| Compound | Space group | Theory | Result |
|---|---|---|---|
| CsCoAmSe3 | No. 63 | hybrid DFT (HSE06) | calculated E_g 0.71 eV |
| La2AlGe2 | C2/c | DFT (r2SCAN) | magnetic moment 0.13 Bohr magnetons per atom |
| Y2Ga3 | No. 43 | DFT (r2SCAN) | mean Bader effective charge Q_B of Y 1.52 e; mean Bader effective charge Q_B of Ga -1.02 e |
| CoNi2Rh | No. 25 | DFT (r2SCAN) | spontaneous magnetization 1.10 T; electron spin polarisation at ε_F -65 % |
| PtSe2Cl2 | No. 12 | r²SCAN+rVV10 | electron effective mass m* 1.20 m0 |
| Pd8Ga2Te | C2/m | DFT (r2SCAN) | resistivity × MFP, worst axis 18.9 ×10⁻¹⁶ Ω m² |
| ErVB4 | No. 55 | DFT (r2SCAN) | B–B nearest-neighbor distance 1.75 angstrom; nearest-neighbour V–B distance 2.27 angstrom; nearest-neighbour Er–B distance 2.60 angstrom |
| Zr3NiIrPtAl3 | P-6 | DFT (r2SCAN) | density of electronic states at ε_F 0.38 per eV per atom |
| CaPd2F8 | No. 12 | DFT (r2SCAN) | hull distance 69 meV/atom; cohesive energy (E_coh) 3.74 eV per atom; density 4.29 g/cc |
| BaIrZn2Ga | No. 123 | DFT (r2SCAN) | mean atomic volume 23.0 A^3/atom |
| RbTl2Sn2Cl7 | No. 44 | r²SCAN+rVV10 | electron DOS effective mass 3.6 m0; conduction band effective density of states N_c at room temperature 1.7e+20 cm⁻³; energy of the next conduction band above the lowest one 0.01 eV; effective mass of holes 0.64 m0; m_h* (DOS) 2.2 m0; valence band effective density of states N_v at room temperature 8.3e+19 cm⁻³ |
| ZrCrB | No. 129 | DFT (r2SCAN) | ratio of absorption cross-section to particle volume for a small sphere suspended in water at wavelengths of 400 to 700 nm 13 μm²/μm³; ratio of absorption cross-section to particle volume for a small sphere suspended in water at wavelengths of 700 to 1350 nm 3.7 μm²/μm³ |
| Mg2ZnN2 | No. 139 | DFT (r2SCAN) | electron occupation of the 3d subshell per zinc atom 9.9; VBM-referenced center of mass of the occupied Zn 3d partial DOS -7.44 eV; electron occupation of the 2p subshell per nitrogen atom 4.9; VBM-referenced center of mass of the occupied N 2p partial DOS -2.51 eV |
| YBiOSe2 | P4/nmm | r²SCAN+rVV10 | electron occupation of the 4d subshell per yttrium atom 1.3; VBM-referenced center of mass of the occupied Y 4d partial DOS -3.36 eV; electron occupation of the 6s subshell per bismuth atom 1.9; VBM-referenced center of mass of the occupied Bi 6s partial DOS -10.52 eV; electron occupation of the 6p subshell per bismuth atom 2.0; VBM-referenced center of mass of the occupied Bi 6p partial DOS -3.48 eV |
| La5Y2In | No. 42 | DFT (r2SCAN) | shear modulus 18.4 GPa; E 46.7 GPa; Poisson's ratio (μ) 0.27; density 6.08 g/cc; bulk modulus (K) 34.3 GPa; universal anisotropic index 0.01 |
| magnesium bromide | No. 164 | r²SCAN+rVV10 | magnitude of the Br quadrupole coupling constant 24.7 MHz; position of the highest-frequency peak in the bromine NQR spectrum 12.4 MHz |